CuZnP (space group P3m1) / DFT-r2SCAN / interband ε2 at 3 eV 14 / interband ε2 at 5 eV 11
Pt6 Th1 Y1 (space group P4/mmm) / DFT-r2SCAN / interband ε2 at 3 eV 20 / interband ε2 at 5 eV 12